[DFT (r2SCAN)] BaAg2Au4 [I4/mmm], 197Au Mössbauer spectroscopy: QS(Au) = -1.87 mm/s, principal component of the electric field gradient at the gold site = -16.3 ×10²¹ V/m², η_Q(Au) = 0.72
[DFT (r2SCAN)] Zr2B [R3m]: number of electrons per f.u. not assigned to any atom = 0.04
[DFT (r2SCAN)] Si2N2O (disilicon dinitride oxide) [Cmc21], O antisite on the N site neighboring a C atom occupying a N lattice site (ON–CN) (remark: C_N–O_N(-1) is lower with its parts further apart): metastable ε(-/2-) − E_v = 4.16 eV
[DFT (r2SCAN)] amorphous Ba0.9Ti0.1O1.1 on GaN (remark: a learned potential made the glass): gate insulator density ρ_ins = 4.987 g/cm³, insulator's high-frequency relative permittivity ε_∞ = 3.547
[r2SCAN with HSE06 band edges] ordered W0.5Mo0.5O3 [Amm2], Cl atom occupying an O lattice site (ClO), at (0.5, 0.24, 0.34), Wyckoff 4e, for the growth condition that minimizes the defect's E_f (remark: further charges may be stable): formation energy at the VBM for charge state +1 = -0.96 eV
[r2SCAN+rVV10 with HSE06 band edges] Ca3V2O8 (100) [C2/m] on a FeSe2 (001) [Pnnm] substrate: barrier height for holes going from the film to the substrate = -3.05 eV, barrier height for electrons going from the substrate to the film = 0.41 eV
[r2SCAN+rVV10] Ba4IrSe [C2/m]: principal component of the electric field gradient at the iridium site = 12.2 ×10²¹ V/m², η_Q(Ir) = 0.31, size of the Ir NMR quadrupolar coupling C_Q = 241 MHz, frequency of the uppermost Ir NQR line = 122 MHz
[r2SCAN+SOC] CaMnCoP2 [I-4m2]: magnetic anisotropy energy density = 0.22 MJ/m³, magnetocrystalline anisotropy energy = 0.054 meV per magnetic atom, anisotropy field = 2.0 T, hardness parameter κ = 1.92, upper limit of the energy product = 15 kJ/m³
[r2SCAN with HSE06 band edges] Ca6HfO8 [Fm-3m], Nb atom occupying a Hf lattice site (NbHf): ε(+/0) − E_v = 4.56 eV, E_c − ε(+/0) = 1.29 eV, ε(0/-) − E_v = 5.08 eV, E_c − ε(0/-) = 0.76 eV, ε(-/2-) − E_v = 5.48 eV, E_c − ε(-/2-) = 0.36 eV
[DFT (r2SCAN)] AgAu2Sn4 [C2/m], 197Au Mössbauer spectroscopy: QS(Au) = 0.80 mm/s, principal component of the electric field gradient at the gold site = 7.51 ×10²¹ V/m², η_Q(Au) = 0.05
[DFT (r2SCAN)] Nb5Rh4Pt [P4/mmm]: principal component of the electric field gradient at the platinum site = -8.78 ×10²¹ V/m², η_Q(Pt) = 0.00
[DFT (r2SCAN)] LiCoAs [P4/nmm]: lowest plasmon excitation energy = 17.29 eV
[DFT (r2SCAN)] PtIn4Ga [I41/amd]: E_hull = 5 meV atom⁻¹
[r2SCAN+SOC] MgV2Ir3 [P4/mmm]: magnetic anisotropy energy density = 1.55 MJ/m³, magnetocrystalline anisotropy energy = 0.41 meV per magnetic atom
[DFT (r2SCAN)] Nb2FePt [P4/mmm]: principal component of the electric field gradient at the niobium site = -0.50 ×10²¹ V/m², size of the Nb NMR quadrupolar coupling C_Q = 3.84 MHz, frequency of the uppermost Nb NQR line = 0.640 MHz
[r2SCAN+SOC] MnPtZn2 [Pmmn]: magnetocrystalline anisotropy energy = 0.48 meV per magnetic atom
[r2SCAN+D3] hcp thulium [P63/mmc]: unit cell dimension a = 3.506 angstrom, lattice parameter c = 5.622 angstrom [observed: a = 3.538, c = 5.551 Å (hcp, 298 K)]
[HSE06+SOC] In0.25Al0.4375Ga0.3125N/In0.125Al0.3125Ga0.5625N on GaN(10−10) (remark: this method failed a lab check: barrier for holes): barrier height for holes going from the first layer to the second layer = -0.077 eV
[r2SCAN+SOC] V4FeRu3 [Pmmm]: Fe orbital magnetic moment (spin quantization axis along b) = 0.040 Bohr magnetons, orbital moment of Fe for a-axis magnetisation = 0.040 Bohr magnetons
[DFT (r2SCAN)] IrSnAs [P21/c]: principal component of the electric field gradient at the iridium site = -2.68 ×10²¹ V/m², η_Q(Ir) = 0.98, size of the Ir NMR quadrupolar coupling C_Q = 52.8 MHz, frequency of the uppermost Ir NQR line = 30.3 MHz
[r2SCAN with HSE06 band edges] α-aluminium oxide [R-3c], Fe atom occupying an Al lattice site (FeAl), under the most favorable growth conditions for the defect: formation energy at the VBM for charge state +2 = -2.68 eV, formation energy at the VBM for charge state +1 = -1.43 eV, formation energy at the VBM for charge state 0 = 0.58 eV
[r2SCAN with HSE06 band edges] Dy2OS2 [P21/c], S self-interstitial (S_i) (remark: further charges may be stable): free-to-bound emission linewidth at 300 K (hole capture in charge state -2) = 0.54 eV
[DFT (r2SCAN)] TlMnSbTe3 [P21/m]: T_N = 30 K, molecular-field ordering temperature = 481 K, energy span of the magnon dispersion = 37 meV, max. magnon speed = 8.9 km s⁻¹
[DFT (r2SCAN)] Fr5IrO6 [C2/m]: T_Curie = 51 K